At the HSE level, a substitutional yttrium impurity at the hafnium site paired with a substitutional tantalum impurity at the hafnium site in baddeleyite-type HfO2 (charge +1, spin 1/2, about C1 symmetry, nucleus: O with 2 Hf at 2.14 to 2.15 Å and 1 Y at 2.37 Å, with the most spin) shows an isotropic hyperfine parameter a for ¹⁷O of -44.5 MHz, a ¹⁷O anisotropic hfi parameter (A∥ − a)/2 of -118 MHz, a CQ(¹⁷O) of -14.2 MHz, a quadrupole asymmetry parameter of 0.29, a site spin magnetisation (Voronoi-cell integration) of 0.797 electrons and an integrated s spin density inside the atomic PAW sphere of 0.011 electrons. According to PBEsol on HSE06 geometries, a substitutional nitrogen impurity at the oxygen site paired with a substitutional calcium impurity at the yttrium site in cubic Y2O3 (charge +1, spin 1/2, on the Y site with 6 O at a mean 2.28 Å, about C1 symmetry, nucleus: O with 4 Y at 2.27 to 2.33 Å, 2.89 Å from the atom with the most spin) has an isotropic hyperfine parameter a for ¹⁷O of -2.94 MHz, a ¹⁷O anisotropic hfi parameter (A∥ − a)/2 of -3.97 MHz, a CQ(¹⁷O) of -0.87 MHz and a site spin magnetisation (Voronoi-cell integration) of 0.024 electrons. According to HSE, a substitutional nitrogen impurity at the oxygen site paired with a substitutional chlorine impurity at the oxygen site in baddeleyite (ZrO2) (charge -1, spin 1/2, on the O site with 4 Zr at a mean 2.21 Å and the O site with 3 Zr at a mean 2.09 Å, about C1 symmetry, nucleus: O with 4 Zr at 2.10 to 2.31 Å, 2.1 Å from the atom with the most spin) has an isotropic hyperfine parameter a for ¹⁷O of 1.61 MHz, a ¹⁷O anisotropic hfi parameter (A∥ − a)/2 of -6.65 MHz, a CQ(¹⁷O) of -0.43 MHz, a quadrupole asymmetry parameter of 0.17, a site spin magnetisation (Voronoi-cell integration) of 0.071 electrons and an atomic p spin population ρp (PAW sphere) of 0.015 electrons. At the PBEsol on HSE06 geometries level, a substitutional ruthenium impurity at the aluminum site in alpha-Al2O3 (charge -2, spin 1/2, about C1 symmetry, nucleus: O with 3 Al at 1.75 to 1.86 Å and 1 Ru at 2.23 Å, 2.23 Å from the atom with the most spin) (remark: this charge is never the stable one) shows an isotropic hyperfine parameter a for ¹⁷O of -87.3 MHz, a ¹⁷O anisotropic hfi parameter (A∥ − a)/2 of -9.99 MHz, a CQ(¹⁷O) of 2.08 MHz and a site spin magnetisation (Voronoi-cell integration) of 0.072 electrons. At the PBEsol on HSE06 geometries level, a sodium interstitial paired with a substitutional boron impurity at the silicon site in alpha-quartz SiO2 [P3_221] (charge -1, spin 1/2, about C1 symmetry, nucleus: O with 2 Si at 1.62 to 1.63 Å, 3.26 Å from the atom with the most spin) (remark: this charge is never the stable one) shows an isotropic hyperfine parameter a for ¹⁷O of -25.4 MHz, a ¹⁷O anisotropic hfi parameter (A∥ − a)/2 of -2.48 MHz, a CQ(¹⁷O) of -5.30 MHz and a site spin magnetisation (Voronoi-cell integration) of 0.037 electrons. At the r2SCAN on HSE06 geometries level, a substitutional lanthanum impurity at the hafnium site paired with a substitutional fluorine impurity at the oxygen site in zircon-type HfSiO4 (charge -1, spin 1/2, about Cs symmetry, nucleus: O with 1 Si at 1.65 Å and 2 Hf at 2.08 to 2.27 Å, 1.65 Å from the atom with the most spin, mean of 2 alike) (remark: this charge is never the stable one; in a test radical the isotropic part was over 25% off the all-electron value) shows an isotropic hyperfine parameter a for ¹⁷O of -58.5 MHz and a ¹⁷O anisotropic hfi parameter (A∥ − a)/2 of -8.17 MHz. At the PBEsol on HSE06 geometries level, a magnesium monovacancy paired with a substitutional titanium impurity at the magnesium site in MgO (charge +1, spin 1/2, about Cs symmetry, nucleus: O with 6 Mg at 2.08 to 2.14 Å, 2.94 Å from the atom with the most spin, mean of 2 alike) (remark: HSE06, which gave the structure, may spread the hole too far) shows an isotropic hyperfine parameter a for ¹⁷O of -1.15 MHz, a ¹⁷O anisotropic hfi parameter (A∥ − a)/2 of -6.00 MHz, a CQ(¹⁷O) of -0.72 MHz and a site spin magnetisation (Voronoi-cell integration) of 0.037 electrons. According to DD-PBE0 on HSE06 geometries, a substitutional osmium impurity at the titanium site in rutile TiO2 (charge -1, spin 1/2, about C2h symmetry, nucleus: O with 2 Ti at 1.94 to 1.95 Å and 1 Os at 2.00 Å, 2.0 Å from the atom with the most spin, mean of 2 alike) has an isotropic hyperfine parameter a for ¹⁷O of 2.09 MHz, a ¹⁷O anisotropic hfi parameter (A∥ − a)/2 of -5.43 MHz, a CQ(¹⁷O) of -3.11 MHz and a site spin magnetisation (Voronoi-cell integration) of 0.045 electrons. According to DD-PBE0 on HSE06 geometries, F on O's site next to Ta on Hf's site in HfZrO4 [Pc] (polar orthorhombic phase, Hf and Zr in alternate (001) planes, charge -1, spin 1/2, on the O site with 2 Hf and 2 Zr at a mean 2.19 Å, about C1 symmetry, nucleus: O with 1 Ta at 2.09 Å, 2 Zr at 2.09 to 2.10 Å and 1 Hf at 2.48 Å, 2.09 Å from the atom with the most spin) (remark: this charge is never the stable one) has an isotropic hyperfine parameter a for ¹⁷O of -1.28 MHz, a ¹⁷O anisotropic hfi parameter (A∥ − a)/2 of -5.65 MHz, a CQ(¹⁷O) of -1.89 MHz and a site spin magnetisation (Voronoi-cell integration) of 0.058 electrons. According to PBEsol on HSE06 geometries, an oxygen monovacancy paired with a substitutional lithium impurity at the gallium site in beta-Ga2O3 (charge +1, spin 1/2, on the Ga site with 4 O at a mean 1.84 Å and the O site with 3 Ga at a mean 1.91 Å, about C1 symmetry, nucleus: O with 3 Ga at 1.86 to 1.90 Å, 2.9 Å from the atom with the most spin) has an isotropic hyperfine parameter a for ¹⁷O of -2.21 MHz, a ¹⁷O anisotropic hfi parameter (A∥ − a)/2 of -7.44 MHz, a CQ(¹⁷O) of 5.86 MHz and a site spin magnetisation (Voronoi-cell integration) of 0.044 electrons.